Simulation summary

Crystal  Symmetry  System  Functional  Remark  Result
ZrWCoSi2  I-4m2  -  rev-vdW-DF2  -  mean density of states in a window of roughly ±0.4 eV centred on EF 0.886 states/eV per atom; spin polarisation near the Fermi level -18.99 %; maximum local spin moment 0.801 μ_B
Sc4BiS3  Pmmm  -  DFT (LDA)  -  mean density of states in a window of roughly ±0.4 eV centred on EF 0.548 states/eV per atom
Co4NiSi10  I4/mmm  point defect Mn_Co (site 1 of 2), 25% Mn  DFT-r2SCAN  -  mean density of states in a window of roughly ±0.4 eV centred on EF 0.256 states/eV per atom; spin polarisation near the Fermi level -9.30 %; net μ_spin per cell 2.528 μ_B; maximum local spin moment 2.645 μ_B
InGa5Sb6  P2  point defect Sn_Sb (next to 3 Ga and 1 In), 1 in 12  DFT-HSE06  doubtful: it includes the strain energy of another functional's geometry  energy of substitution 1.00 eV
MgScZnIn  F-43m  (110) surface, 16.8 Å film  DFT-PBEsol  -  γ_surf 0.97 J/m2
CaYIr  F-43m  (110) surface, 16.6 Å film  DFT-r2SCAN  -  valence band maximum below the vacuum level 2.98 eV
Hg4STe3  R3m  -  MS0  -  calculated highest occupied to lowest unoccupied eigenvalue gap 0.000 eV
Mg3Cd2HgS6  P3m1  point defect Ga_Hg, 1 in 4  M06-SX  -  calculated widest gap in the density of states around EF 2.129 eV; calculated highest occupied to lowest unoccupied eigenvalue gap 0.000 eV
Ra2PdO3  Immm  -  DFT-r2SCAN  -  V/N 18.9 A^3/atom
CaCuSb  P63/mmc  (11-20) slab, 6.6 Å film  r²SCAN+SOC  -  EA 3.56 eV
Na2CaP2O7  P-1  Si substituting for P (site 2 of 2), 1 in 8  DFT-PBEsol  -  calculated widest gap in the density of states around EF 4.885 eV; calculated highest occupied to lowest unoccupied eigenvalue gap 0.041 eV
Ti3Ge2  P4/mbm  (100) slab, 6.7 Å film  DFT-r2SCAN  -  vacuum work function 3.94 eV